DFT results

At the mBEEF level, a rhodium-on-zirconium substitution in zircon-type ZrSiO₄ (sublattice concentration 1/6) shows a calculated widest gap near the Fermi level of 1.989 eV and a calculated gap between filled and empty levels of 0.446 eV. Measurements on undoped ZrSiO4 (body-centred tetragonal, I41/amd) find a band gap of 6.5 eV (approximate).
According to HSE06, a germanium-on-boron substitution (site 2 of 2) in beta-NiB₄O₇ (12.5% Ge-doped) (remark: doubtful) has a calculated widest gap near the Fermi level of 1.168 eV.
At the HSE06 level, BaSiF6 in Fm-3m shows a calculated widest gap near the Fermi level of 9.034 eV and a calculated gap between filled and empty levels of 9.034 eV.
At the HSE06 level, Ca5CoO6 in C2/m shows a calculated widest gap near the Fermi level of 4.249 eV, a calculated gap between filled and empty levels of 4.249 eV and a largest spin moment on one atom of 2.737 μB.
At the SCAN0 level, a cadmium-on-tin substitution in SnSb₂Te₄ in #166 (sublattice concentration 1/4) shows a calculated widest gap near the Fermi level of 1.105 eV and a calculated gap between filled and empty levels of 1.105 eV.
At the EV93 level, Zr₂Sn₃S₃Se₇ in #1 shows a calculated widest gap near the Fermi level of 0.235 eV and a calculated gap between filled and empty levels of 0.235 eV.
According to DD-RSH-CAM, CaMgTi₂O₆ in #146 has a calculated widest gap near the Fermi level of 6.946 eV and a calculated gap between filled and empty levels of 6.946 eV.
At the EV93 level, discandium trisulfide in #70 shows a calculated widest gap near the Fermi level of 1.375 eV and a calculated gap between filled and empty levels of 1.375 eV. Experiment gives it a band gap of 2.8 eV.